DFT results

Within rVV10, the neutral point defect Pt_{Te} in Pt2S2SeTe (P2/m, no. 10) (supercell size: 24 atoms, reference: pure elements) is found to have a ΔE_f of 0.69 eV. Within N12, Ca4InZn3 (I4/mmm, no. 139) (remark: doubtful: it includes the strain energy of another functional's geometry) is found to have a formation enthalpy of -0.19 eV per atom.